Relaxed structures from a DFT study of the reaction O-WCl4* + H2O + H2O → O-WCl3(OH)* + HCl + H2O (co-reactant's ligand exchange; following O-H* + WCl5 → O-WCl4* + HCl; the grafted W is bonded to one O and one OH of the surface) on α-cristobalite SiO2(101) with 4.9 single silanols per nm²

They can include metastable forms and reference structures, such as a clean host or a free molecule. Learned potentials proposed many of the starting structures, and made any amorphous part.

A slab (Cl4H19O66Si32W, net moment 1 μB), relaxed in r2SCAN+rVV10 with the first 40 atoms held:
122
Lattice="12.8567 0 0 -2.0524 12.6918 0 0 0 27.5" pbc="T T F"
H 7.08 2.814 6
H 3.353 5.987 6
H -0.375 9.16 6
H 8.755 12.333 6
H 1.73 0.184 6.474
H 10.859 3.357 6.474
H 7.132 6.53 6.474
H 3.405 9.703 6.474
O 5.86 1.102 7.332
O 2.133 4.275 7.332
O 11.262 7.448 7.332
O 7.535 10.621 7.332
Si 6.589 2.542 7.355
Si 2.862 5.715 7.355
Si -0.866 8.888 7.355
Si 8.264 12.061 7.355
Si 2.254 0.295 7.843
O 9.267 0.518 7.773
Si 11.383 3.467 7.843
O 5.539 3.691 7.773
Si 7.656 6.64 7.843
O 1.812 6.864 7.773
Si 3.929 9.813 7.843
O 10.941 10.037 7.773
O 0 2.816 7.898
O 9.129 5.989 7.898
O 5.402 9.162 7.898
O 1.675 12.335 7.898
Si 5.232 0.017 8.345
O 2.383 1.84 8.29
Si 1.505 3.19 8.345
O 11.512 5.013 8.29
Si 10.634 6.363 8.345
O 7.785 8.186 8.29
Si 6.907 9.536 8.345
O 4.058 11.358 8.29
O 7.806 2.577 8.414
O 4.078 5.75 8.414
O 0.351 8.923 8.414
O 9.481 12.096 8.414
Si 5.376 4.894 8.845
Si 10.777 11.24 8.845
Si 9.103 1.719 8.852
O 10.409 2.671 8.864
O 6.683 5.844 8.865
Si 1.652 8.065 8.853
O 2.951 9.024 8.863
O -0.773 12.191 8.866
O 5.258 0.633 9.842
O 1.536 3.794 9.843
O 10.649 6.977 9.837
O 6.974 10.176 9.817
O 8.889 1.149 10.346
O 5.149 4.328 10.335
O 10.556 10.668 10.336
O 1.476 7.496 10.355
O 5.522 8.498 11.218
Si 4.657 0.394 11.318
O 0.122 2.16 11.342
Si 0.924 3.567 11.316
Si 10.067 6.732 11.322
Si 6.311 9.909 11.255
O 1.79 11.685 11.308
O 9.353 5.288 11.389
O 5.294 11.115 11.571
O 3.656 1.603 11.695
O -0.071 4.782 11.669
O 9.01 7.907 11.668
Si 5.752 4.518 11.825
Si 11.094 10.826 11.849
Si 9.425 1.303 11.865
O 7.205 3.834 11.899
Si 2.012 7.673 11.875
O 10.901 0.65 11.982
O -0.291 10.171 11.965
O 3.488 7.052 12.051
O 5.89 6.076 12.229
O 9.568 2.847 12.314
Si 5.03 7.435 12.344
O 2.122 9.244 12.272
Si 1.223 10.575 12.326
O -1.618 12.378 12.288
O 5.825 0.37 12.434
Si 12.414 1.043 12.367
O 2.105 3.563 12.423
Si 8.694 4.211 12.411
O 11.273 6.82 12.395
O 7.466 9.906 12.384
O 8.416 0.503 12.838
Si 3.465 2.783 12.787
O 4.738 3.764 12.833
Si -0.29 5.925 12.8
Si 8.794 9.075 12.768
O 10.071 10.051 12.82
Si 5.1 12.188 12.767
O 0.999 6.899 12.856
O 5.325 8.04 13.825
O 1.288 11.205 13.837
O 12.592 1.537 13.913
O 8.562 4.755 13.913
H 4.979 8.913 14.054
O 4.932 11.313 14.117
H 12.355 2.439 14.158
O -0.556 5.176 14.206
O 3.264 2.169 14.292
O 8.602 8.433 14.26
H 9.229 5.243 14.425
H 7.692 8.164 14.45
H 4.065 1.873 14.754
H 11.678 5.642 14.793
H 4.399 11.676 14.841
H 2.281 1.024 14.894
H 0.93 0.204 14.991
H 9.764 7.255 15.047
O 1.843 0.233 15.318
O 10.172 6.444 15.414
Cl -0.905 9.912 15.409
W 1.004 11.198 15.675
Cl 4.87 0.068 15.952
Cl 2.381 9.4 15.986
H 10.059 6.503 16.367
Cl 0.524 11.495 17.889

A slab (Cl4H19O66Si32W, net moment 1 μB), relaxed in r2SCAN+rVV10 with the first 40 atoms held:
122
Lattice="12.8567 0 0 -2.0524 12.6918 0 0 0 27.5" pbc="T T F"
H 7.08 2.814 6
H 3.353 5.987 6
H -0.375 9.16 6
H 8.755 12.333 6
H 1.73 0.184 6.474
H 10.859 3.357 6.474
H 7.132 6.53 6.474
H 3.405 9.703 6.474
O 5.86 1.102 7.332
O 2.133 4.275 7.332
O 11.262 7.448 7.332
O 7.535 10.621 7.332
Si 6.589 2.542 7.355
Si 2.862 5.715 7.355
Si -0.866 8.888 7.355
Si 8.264 12.061 7.355
Si 2.254 0.295 7.843
O 9.267 0.518 7.773
Si 11.383 3.467 7.843
O 5.539 3.691 7.773
Si 7.656 6.64 7.843
O 1.812 6.864 7.773
Si 3.929 9.813 7.843
O 10.941 10.037 7.773
O 0 2.816 7.898
O 9.129 5.989 7.898
O 5.402 9.162 7.898
O 1.675 12.335 7.898
Si 5.232 0.017 8.345
O 2.383 1.84 8.29
Si 1.505 3.19 8.345
O 11.512 5.013 8.29
Si 10.634 6.363 8.345
O 7.785 8.186 8.29
Si 6.907 9.536 8.345
O 4.058 11.358 8.29
O 7.806 2.577 8.414
O 4.078 5.75 8.414
O 0.351 8.923 8.414
O 9.481 12.096 8.414
Si 9.105 1.719 8.848
Si 5.378 4.891 8.849
Si 1.652 8.063 8.846
Si 10.775 11.239 8.845
O 10.407 2.677 8.863
O 6.68 5.848 8.863
O 2.949 9.025 8.867
O -0.772 12.187 8.866
O 5.265 0.648 9.835
O 1.525 3.83 9.829
O 10.657 7.008 9.825
O 6.933 10.179 9.822
O 8.919 1.131 10.337
O 5.184 4.301 10.337
O 1.485 7.448 10.335
O 10.542 10.656 10.331
Si 4.666 0.442 11.317
O 0.154 2.161 11.299
Si 0.933 3.575 11.306
O 9.279 5.34 11.292
Si 10.033 6.766 11.291
O 5.51 8.544 11.287
Si 6.31 9.952 11.288
O 1.812 11.723 11.319
O 5.316 11.166 11.646
O 3.656 1.641 11.681
O -0.087 4.776 11.692
O 9.009 7.956 11.658
Si 9.476 1.331 11.844
Si 5.745 4.509 11.843
Si 2.032 7.667 11.841
Si -1.738 10.84 11.829
O -0.267 10.172 11.904
O 10.944 0.681 12.001
O 7.211 3.856 11.999
O 3.493 7.042 12.082
O 9.627 2.898 12.209
O 5.901 6.08 12.185
O 2.145 9.243 12.177
O -1.572 12.394 12.225
Si 1.243 10.569 12.275
O 5.837 0.443 12.429
Si 12.47 1.063 12.367
O 2.122 3.634 12.395
Si 8.736 4.236 12.352
O 11.238 6.812 12.377
Si 5.042 7.429 12.369
O 7.505 9.966 12.376
O 8.442 0.597 12.838
Si 3.437 2.788 12.813
Si -0.31 5.958 12.762
Si 8.818 9.122 12.768
O 10.129 10.06 12.84
Si 5.119 12.288 12.801
O 4.723 3.772 12.851
O 0.979 6.944 12.85
O 1.331 11.086 13.825
O -0.254 1.689 13.855
O 8.84 4.83 13.86
O 5.373 7.95 13.869
H 4.865 8.683 14.243
O 4.96 11.52 14.209
O 3.09 2.177 14.264
H 9.648 4.638 14.343
O -0.649 5.391 14.261
O 8.637 8.491 14.262
H 0.406 1.295 14.439
H 7.758 8.149 14.472
H -0.118 4.664 14.602
H 0.658 8.299 14.638
H 3.686 1.592 14.745
O 0.064 9.019 14.901
H 4.346 11.828 14.885
H 10.063 7.984 15.162
H -0.838 8.578 15.218
H 11.127 6.845 15.278
O 10.913 7.738 15.587
Cl 2.961 9.252 15.569
W 1.098 10.708 15.626
Cl -0.912 11.897 15.636
Cl 2.392 12.537 16.256
Cl 0.656 9.971 17.738

A slab (Cl4H19O66Si32W, net moment 1 μB), relaxed in r2SCAN+rVV10 with the first 40 atoms held:
122
Lattice="12.8567 0 0 -2.0524 12.6918 0 0 0 27.5" pbc="T T F"
H 7.08 2.814 6
H 3.353 5.987 6
H -0.375 9.16 6
H 8.755 12.333 6
H 1.73 0.184 6.474
H 10.859 3.357 6.474
H 7.132 6.53 6.474
H 3.405 9.703 6.474
O 5.86 1.102 7.332
O 2.133 4.275 7.332
O 11.262 7.448 7.332
O 7.535 10.621 7.332
Si 6.589 2.542 7.355
Si 2.862 5.715 7.355
Si -0.866 8.888 7.355
Si 8.264 12.061 7.355
Si 2.254 0.295 7.843
O 9.267 0.518 7.773
Si 11.383 3.467 7.843
O 5.539 3.691 7.773
Si 7.656 6.64 7.843
O 1.812 6.864 7.773
Si 3.929 9.813 7.843
O 10.941 10.037 7.773
O 0 2.816 7.898
O 9.129 5.989 7.898
O 5.402 9.162 7.898
O 1.675 12.335 7.898
Si 5.232 0.017 8.345
O 2.383 1.84 8.29
Si 1.505 3.19 8.345
O 11.512 5.013 8.29
Si 10.634 6.363 8.345
O 7.785 8.186 8.29
Si 6.907 9.536 8.345
O 4.058 11.358 8.29
O 7.806 2.577 8.414
O 4.078 5.75 8.414
O 0.351 8.923 8.414
O 9.481 12.096 8.414
Si 5.378 4.895 8.844
Si 10.777 11.24 8.845
Si 9.103 1.72 8.851
O 10.41 2.67 8.865
O 6.682 5.846 8.865
Si 1.65 8.064 8.854
O 2.951 9.023 8.863
O -0.773 12.191 8.866
O 5.255 0.626 9.845
O 1.538 3.794 9.843
O 10.654 6.997 9.826
O 6.973 10.162 9.824
O 8.885 1.16 10.349
O 5.166 4.325 10.337
O 10.549 10.674 10.337
O 1.462 7.495 10.353
O 5.494 8.499 11.225
Si 4.655 0.383 11.321
O 0.132 2.133 11.321
Si 0.918 3.552 11.31
O 9.313 5.286 11.283
Si 10.053 6.727 11.298
Si 6.31 9.895 11.264
O 1.794 11.67 11.32
O 5.306 11.117 11.575
O 3.652 1.59 11.698
O -0.093 4.748 11.667
O 8.991 7.891 11.656
Si 5.742 4.526 11.835
Si 9.421 1.303 11.868
Si 1.984 7.654 11.88
Si 11.079 10.816 11.854
O 10.896 0.657 11.987
O 7.201 3.855 11.958
O 3.462 7.034 12.046
O -0.303 10.169 11.965
O 5.868 6.081 12.244
O 9.557 2.849 12.331
O 2.098 9.224 12.29
Si 1.21 10.562 12.333
O -1.638 12.365 12.314
O 5.825 0.366 12.436
Si 12.414 1.043 12.368
O 2.095 3.548 12.422
Si 8.721 4.235 12.359
O 11.25 6.783 12.374
Si 4.997 7.437 12.351
O 7.455 9.873 12.402
O 8.411 0.511 12.846
Si 3.456 2.772 12.786
O 4.727 3.758 12.832
Si -0.322 5.889 12.803
O 0.967 6.873 12.849
Si 8.788 9.04 12.781
O 10.06 10.028 12.816
Si 5.101 12.185 12.769
O 8.825 4.963 13.803
O 5.27 8.037 13.835
O 1.266 11.194 13.846
O 12.588 1.57 13.902
H 12.405 2.492 14.122
H 4.956 8.924 14.056
O 4.933 11.312 14.121
O -0.591 5.14 14.203
O 3.257 2.162 14.292
O 8.64 8.393 14.266
H 7.755 8.08 14.489
H 8.994 4.458 14.6
H 4.055 1.852 14.752
H 11.688 5.657 14.82
H 4.397 11.675 14.843
H 2.266 1.029 14.896
H 0.915 0.208 14.997
H 9.977 7.148 15.08
O 1.829 0.238 15.321
Cl -0.945 9.938 15.422
O 10.634 6.706 15.643
W 0.986 11.202 15.683
Cl 4.861 0.062 15.948
Cl 2.344 9.396 16
H 11.106 7.431 16.067
Cl 0.512 11.503 17.896

A slab (Cl4H19O66Si32W, net moment 1 μB), relaxed in r2SCAN+rVV10 with the first 40 atoms held:
122
Lattice="12.8567 0 0 -2.0524 12.6918 0 0 0 27.5" pbc="T T F"
H 7.08 2.814 6
H 3.353 5.987 6
H -0.375 9.16 6
H 8.755 12.333 6
H 1.73 0.184 6.474
H 10.859 3.357 6.474
H 7.132 6.53 6.474
H 3.405 9.703 6.474
O 5.86 1.102 7.332
O 2.133 4.275 7.332
O 11.262 7.448 7.332
O 7.535 10.621 7.332
Si 6.589 2.542 7.355
Si 2.862 5.715 7.355
Si -0.866 8.888 7.355
Si 8.264 12.061 7.355
Si 2.254 0.294 7.843
O 9.266 0.518 7.774
Si 11.383 3.467 7.843
O 5.539 3.691 7.774
Si 7.656 6.64 7.843
O 1.812 6.864 7.774
Si 3.929 9.813 7.843
O 10.942 10.037 7.774
O 0 2.816 7.898
O 9.129 5.989 7.898
O 5.402 9.162 7.898
O 1.675 12.335 7.898
Si 5.232 0.017 8.345
O 2.383 1.84 8.29
Si 1.505 3.19 8.345
O 11.512 5.013 8.29
Si 10.634 6.363 8.345
O 7.785 8.186 8.29
Si 6.907 9.536 8.345
O 4.058 11.358 8.29
O 7.806 2.577 8.414
O 4.078 5.75 8.414
O 0.351 8.923 8.414
O 9.48 12.096 8.414
Si 9.108 1.721 8.849
Si 10.772 11.239 8.847
O 10.409 2.677 8.862
Si 5.378 4.891 8.853
O 6.679 5.848 8.863
Si 1.65 8.063 8.851
O 2.949 9.024 8.866
O -0.77 12.182 8.868
O 5.253 0.624 9.848
O 1.535 3.832 9.821
O 10.681 7.013 9.819
O 6.918 10.174 9.827
O 8.935 1.148 10.346
O 5.198 4.3 10.345
O 1.464 7.476 10.347
O 10.502 10.677 10.336
O 0.177 2.093 11.238
O 9.25 5.314 11.201
Si 4.642 0.391 11.322
Si 0.904 3.54 11.273
Si 10.025 6.734 11.261
O 5.494 8.508 11.264
Si 6.281 9.924 11.287
O 1.769 11.673 11.295
O -0.156 4.705 11.632
O 8.995 7.92 11.616
O 3.631 1.59 11.696
O 5.277 11.13 11.658
Si 9.451 1.355 11.867
Si 5.714 4.513 11.868
Si 1.959 7.633 11.88
O -0.349 10.151 11.911
Si 11.034 10.822 11.852
O 10.923 0.725 12.074
O 7.188 3.893 12.083
O 3.439 7.05 12.101
O 9.588 2.92 12.249
O 5.836 6.079 12.225
Si 8.729 4.281 12.343
O 2.042 9.21 12.273
Si 1.16 10.543 12.25
O -1.63 12.364 12.296
Si 12.467 1.073 12.372
O 2.083 3.601 12.373
O 11.189 6.735 12.384
Si 4.982 7.441 12.377
O 7.465 9.921 12.386
O 5.787 0.349 12.456
O 8.399 0.605 12.822
Si 3.397 2.762 12.799
O 4.685 3.74 12.845
Si -0.364 5.854 12.757
O 0.927 6.827 12.824
Si 8.762 9.04 12.765
O 10.041 10.031 12.841
Si 5.114 12.255 12.822
O -0.202 1.78 13.826
O 8.926 4.989 13.801
O 1.201 11.177 13.793
O 5.137 8.063 13.864
O 3.007 2.162 14.249
H 9.818 4.932 14.171
O -0.703 5.159 14.191
H 6.031 8.23 14.187
O 8.421 8.317 14.179
H 0.637 1.619 14.279
H -0.368 4.265 14.327
H 8.709 7.404 14.287
O 5.088 11.634 14.303
H 4.459 10.955 14.571
H 3.618 1.635 14.78
Cl -0.379 9.083 15.234
W 1.04 10.951 15.575
Cl 2.876 9.532 15.816
Cl -0.822 12.265 16.026
Cl 4.447 0.029 16.241
H 0.509 7.704 17.012
O 0.796 10.427 17.659
H 1.835 7.606 17.768
H 0.875 9.423 17.834
O 0.917 7.88 17.876
H -0.043 10.737 18.022

A slab (Cl3H16O65Si32W, net moment 1 μB), relaxed in r2SCAN+rVV10 with the first 40 atoms held:
117
Lattice="12.8567 0 0 -2.0524 12.6918 0 0 0 27.5" pbc="T T F"
H 7.08 2.814 6
H 3.353 5.987 6
H -0.375 9.16 6
H 8.755 12.333 6
H 1.73 0.184 6.474
H 10.859 3.357 6.474
H 7.132 6.53 6.474
H 3.405 9.703 6.474
O 5.86 1.102 7.332
O 2.133 4.275 7.332
O 11.262 7.448 7.332
O 7.535 10.621 7.332
Si 6.589 2.542 7.355
Si 2.862 5.715 7.355
Si -0.866 8.888 7.355
Si 8.264 12.061 7.355
Si 2.254 0.295 7.843
O 9.267 0.518 7.773
Si 11.383 3.467 7.843
O 5.539 3.691 7.773
Si 7.656 6.64 7.843
O 1.812 6.864 7.773
Si 3.929 9.813 7.843
O 10.941 10.037 7.773
O 0 2.816 7.898
O 9.129 5.989 7.898
O 5.402 9.162 7.898
O 1.675 12.335 7.898
Si 5.232 0.017 8.345
O 2.383 1.84 8.29
Si 1.505 3.19 8.345
O 11.512 5.013 8.29
Si 10.634 6.363 8.345
O 7.785 8.186 8.29
Si 6.907 9.536 8.345
O 4.058 11.358 8.29
O 7.806 2.577 8.414
O 4.078 5.75 8.414
O 0.351 8.923 8.414
O 9.481 12.096 8.414
Si 5.377 4.889 8.85
Si 9.107 1.72 8.851
O 10.406 2.678 8.864
O 6.676 5.85 8.864
Si 1.652 8.063 8.851
O 2.952 9.022 8.863
Si 10.783 11.237 8.858
O -0.776 12.197 8.861
O 5.221 0.667 9.824
O 1.506 3.865 9.804
O 10.644 7.016 9.82
O 6.906 10.193 9.82
O 5.195 4.282 10.336
O 1.49 7.454 10.339
O 8.933 1.147 10.355
O 10.622 10.662 10.361
Si 0.827 3.662 11.247
Si 4.536 0.484 11.273
O 0.055 2.239 11.254
O 9.147 5.418 11.259
Si 9.96 6.819 11.263
O 5.435 8.592 11.284
Si 6.238 9.998 11.268
O 1.661 11.787 11.288
O 3.568 1.729 11.611
O -0.192 4.875 11.564
O 8.964 8.053 11.575
O 5.226 11.217 11.594
Si 9.419 1.41 11.879
Si 5.666 4.533 11.865
Si 1.928 7.733 11.875
Si 11.081 10.911 11.902
O 5.8 6.12 12.138
O 2.045 9.313 12.141
O 10.876 0.799 12.17
O 9.526 2.982 12.21
O 7.131 3.929 12.152
O 3.399 7.133 12.197
O -0.32 10.301 12.218
O -1.664 12.488 12.219
O 2.003 3.732 12.349
Si 4.96 7.469 12.347
O 5.728 0.485 12.376
Si 12.431 1.177 12.39
Si 8.673 4.341 12.381
O 11.115 6.841 12.396
O 7.403 10.03 12.385
Si 1.24 10.689 12.416
Si -0.412 5.98 12.733
Si 8.727 9.165 12.732
Si 5.018 12.369 12.706
O 8.348 0.646 12.838
Si 3.3 2.856 12.753
O 4.598 3.823 12.847
O 0.859 6.978 12.824
O 9.997 10.154 12.843
O -0.172 1.832 13.853
O 8.902 4.983 13.857
O 5.261 8.028 13.867
O 1.654 11.267 13.854
O -0.762 5.253 14.145
H 6.189 8.134 14.136
O 8.317 8.438 14.133
H 0.745 1.819 14.171
O 2.85 2.199 14.159
H 9.807 4.948 14.197
O 4.768 11.622 14.171
H -0.294 4.443 14.376
H 8.811 7.663 14.417
H 4.16 8.867 14.533
H 3.467 1.631 14.653
O 3.348 9.391 14.821
H 5.433 11.719 14.869
W 2.863 11.025 15.387
Cl 4.988 0.659 15.725
Cl 1.105 10.585 16.72
Cl 4.49 10.9 17.095

A slab (Cl3H16O65Si32W, net moment 1 μB), relaxed in r2SCAN+rVV10 with the first 40 atoms held:
117
Lattice="12.8567 0 0 -2.0524 12.6918 0 0 0 27.5" pbc="T T F"
H 7.08 2.814 6
H 3.353 5.987 6
H -0.375 9.16 6
H 8.755 12.333 6
H 1.73 0.184 6.474
H 10.859 3.357 6.474
H 7.132 6.53 6.474
H 3.405 9.703 6.474
O 5.86 1.102 7.332
O 2.133 4.275 7.332
O 11.262 7.448 7.332
O 7.535 10.621 7.332
Si 6.589 2.542 7.355
Si 2.862 5.715 7.355
Si -0.866 8.888 7.355
Si 8.264 12.061 7.355
Si 2.254 0.294 7.843
O 9.266 0.518 7.774
Si 11.383 3.467 7.843
O 5.539 3.691 7.774
Si 7.656 6.64 7.843
O 1.812 6.864 7.774
Si 3.929 9.813 7.843
O 10.942 10.037 7.774
O 0 2.816 7.898
O 9.129 5.989 7.898
O 5.402 9.162 7.898
O 1.675 12.335 7.898
Si 5.232 0.017 8.345
O 2.383 1.84 8.29
Si 1.505 3.19 8.345
O 11.512 5.013 8.29
Si 10.634 6.363 8.345
O 7.785 8.186 8.29
Si 6.907 9.536 8.345
O 4.058 11.358 8.29
O 7.806 2.577 8.414
O 4.078 5.75 8.414
O 0.351 8.923 8.414
O 9.48 12.096 8.414
Si 9.103 1.716 8.862
O 10.406 2.672 8.865
Si 5.378 4.894 8.857
O 6.681 5.848 8.863
Si 1.652 8.063 8.85
O 2.95 9.025 8.862
Si 10.783 11.238 8.856
O -0.777 12.198 8.861
O 5.211 0.685 9.816
O 1.494 3.843 9.815
O 10.632 6.998 9.828
O 6.963 10.207 9.803
O 1.483 7.46 10.338
O 8.902 1.143 10.366
O 5.189 4.355 10.371
O 10.636 10.656 10.359
O 5.451 8.545 11.156
Si 6.245 9.954 11.213
Si 4.522 0.509 11.262
O -0.018 2.25 11.267
Si 0.791 3.655 11.25
O 9.18 5.359 11.285
Si 9.954 6.784 11.273
O 1.61 11.827 11.255
O 5.204 11.155 11.499
O 3.576 1.757 11.626
O -0.201 4.892 11.556
O 8.938 8.005 11.583
Si 9.337 1.343 11.919
Si 5.633 4.603 11.913
Si 1.922 7.753 11.872
Si 11.048 10.919 11.908
O 2.023 9.349 12.096
O 10.817 0.773 12.193
O 7.09 3.983 12.197
O 3.398 7.188 12.189
O -1.714 12.497 12.217
O 9.414 2.908 12.299
O 5.768 6.174 12.267
O -0.344 10.342 12.276
O 5.712 0.44 12.358
Si 12.365 1.178 12.398
O 1.953 3.703 12.368
Si 8.647 4.322 12.424
O 11.11 6.847 12.403
Si 4.952 7.559 12.353
O 7.376 9.99 12.366
Si 1.219 10.71 12.359
Si -0.412 5.993 12.732
Si 8.704 9.133 12.725
Si 4.949 12.233 12.672
O 8.287 0.501 12.846
Si 3.281 2.876 12.773
O 0.853 6.998 12.817
O 9.966 10.137 12.825
O 4.552 3.872 12.865
O 5.267 8.346 13.754
O 1.707 11.344 13.792
O -0.232 1.822 13.866
O 8.905 4.994 13.884
H 4.855 10.361 13.956
O 4.542 11.289 13.999
O -0.751 5.259 14.143
H 6.181 8.267 14.074
O 8.321 8.424 14.141
H 0.679 1.791 14.195
O 2.857 2.212 14.185
H 9.814 4.952 14.212
H -0.262 4.466 14.383
H 8.761 7.601 14.377
H 3.534 1.783 14.734
Cl 2.445 8.967 15.312
W 2.684 11.329 15.393
Cl 5.312 0.913 15.527
O 3.974 10.944 16.671
Cl 0.88 11.597 16.734
H 4.305 10.071 16.903

A slab (Cl3H16O65Si32W, net moment 1 μB), relaxed in r2SCAN+rVV10 with the first 40 atoms held:
117
Lattice="12.8567 0 0 -2.0524 12.6918 0 0 0 27.5" pbc="T T F"
H 7.08 2.814 6
H 3.353 5.987 6
H -0.375 9.16 6
H 8.755 12.333 6
H 1.73 0.184 6.474
H 10.859 3.357 6.474
H 7.132 6.53 6.474
H 3.405 9.703 6.474
O 5.86 1.102 7.332
O 2.133 4.275 7.332
O 11.262 7.448 7.332
O 7.535 10.621 7.332
Si 6.589 2.542 7.355
Si 2.862 5.715 7.355
Si -0.866 8.888 7.355
Si 8.264 12.061 7.355
Si 2.254 0.295 7.843
O 9.267 0.518 7.773
Si 11.383 3.467 7.843
O 5.539 3.691 7.773
Si 7.656 6.64 7.843
O 1.812 6.864 7.773
Si 3.929 9.813 7.843
O 10.941 10.037 7.773
O 0 2.816 7.898
O 9.129 5.989 7.898
O 5.402 9.162 7.898
O 1.675 12.335 7.898
Si 5.232 0.017 8.345
O 2.383 1.84 8.29
Si 1.505 3.19 8.345
O 11.512 5.013 8.29
Si 10.634 6.363 8.345
O 7.785 8.186 8.29
Si 6.907 9.536 8.345
O 4.058 11.358 8.29
O 7.806 2.577 8.414
O 4.078 5.75 8.414
O 0.351 8.923 8.414
O 9.481 12.096 8.414
Si 9.106 1.721 8.847
Si 5.38 4.892 8.849
Si 10.773 11.238 8.847
O 10.409 2.675 8.862
O 6.679 5.85 8.862
Si 1.65 8.063 8.852
O 2.949 9.025 8.866
O -0.77 12.182 8.868
O 1.547 3.816 9.83
O 10.687 7.017 9.816
O 6.915 10.182 9.824
O 5.249 0.612 9.851
O 8.908 1.15 10.338
O 5.208 4.299 10.34
O 10.509 10.674 10.337
O 1.467 7.481 10.351
O 9.268 5.312 11.195
Si 4.64 0.404 11.33
O 0.159 2.108 11.255
Si 0.918 3.538 11.286
Si 10.033 6.736 11.258
O 5.481 8.526 11.255
Si 6.279 9.935 11.286
O 1.754 11.695 11.343
O -0.122 4.727 11.627
O 8.998 7.918 11.611
O 3.645 1.622 11.682
O 5.281 11.142 11.669
Si 9.449 1.352 11.851
Si 5.735 4.53 11.856
Si 1.965 7.646 11.883
O -0.353 10.148 11.939
Si 11.031 10.821 11.856
O 10.913 0.697 12.013
O 7.205 3.903 12.077
O 3.443 7.056 12.104
O 9.605 2.915 12.233
O 5.856 6.1 12.196
Si 8.749 4.278 12.337
O 2.046 9.222 12.278
Si 1.154 10.55 12.285
O -1.642 12.364 12.302
Si 12.443 1.067 12.363
O 2.084 3.582 12.402
O 11.198 6.742 12.381
Si 4.988 7.451 12.368
O 7.466 9.921 12.38
O 5.794 0.373 12.455
O 8.403 0.62 12.826
Si 3.429 2.779 12.804
O 4.7 3.776 12.839
Si -0.353 5.865 12.756
O 0.925 6.859 12.838
Si 8.758 9.035 12.761
O 10.042 10.021 12.848
Si 5.116 12.273 12.827
O -0.257 1.779 13.814
O 8.95 4.981 13.796
O 1.174 11.152 13.837
O 5.155 8.066 13.855
H 9.84 4.916 14.169
O -0.704 5.166 14.183
H 6.051 8.199 14.19
O 8.411 8.308 14.172
O 3.143 2.155 14.268
H 8.701 7.396 14.284
O 5.07 11.672 14.315
H -0.316 4.3 14.356
H 0.331 1.357 14.454
H 4.505 10.931 14.562
H 3.869 1.875 14.831
W 1.116 11.089 15.645
Cl 2.959 9.64 15.749
Cl -0.847 12.309 15.845
Cl 4.365 0.014 16.689
O 0.255 9.805 16.692
H 0.763 9.003 16.879
